DFT results

With DFT-HSE06, we obtain for CaCoAlSi₂ in I4̄m2, no. 119 a bulk elastic modulus of 107 GPa. Measurements on unstrained NbB (B_f, Cmcm) find a band gap of 0 eV (a metal, no gap). Calculations on CrB-type NbB (+1.5% shear strain between [001] and [010]) with DFT-r2SCAN yield a calculated band gap of 0.00 eV. With DFT-PBEsol, we obtain for ScPt2In in P4/mmm a density of electronic states g(E) within roughly 0.2 eV on either side of the Fermi level of 0.432 states/eV per atom, a Hill-averaged shear modulus G_H of 49.81 GPa, a VRH Young's modulus of 135.4 GPa, an elastic stiffness c11 of 194.5 GPa, an elastic stiffness c12 of 158.8 GPa and an elastic stiffness c13 of 119.0 GPa. Calculations on BaTiN₂ in I4̄2d, no. 122 (at 20 GPa) with DFT-HSE06 yield a calculated E_g^dir of 2.885 eV. With r²SCAN+D3(BJ), we obtain for Cd₂Zn₂SeS₃ in C2, no. 5 a hole effective mass m_h* harmonically averaged over directions of 0.346 m_e. With PET-OMat-S (machine-learned potential), we obtain for Re₄S₄Te₃Se in R3m, no. 160 (+1% biaxial strain in the (0001) plane, other dimensions held) an energy relative to the unstrained structure of 2.609 meV per atom and a half-trace of the in-plane stress tensor (compression negative) of 1.867 GPa. With DFT-PBEsol, we obtain for AuMnO₂ in C2/m, no. 12 (on the lattice of AgMnO2) a magnetization M of 0.98 μ_B/atom. With DFT-r2SCAN, we obtain for TiPtPd₂ in Cmcm, no. 63 (on the lattice of TiPtNi2) a λ_ep of 0.203 and an average distance an electron travels between collisions at 300 K of 43.22 nm.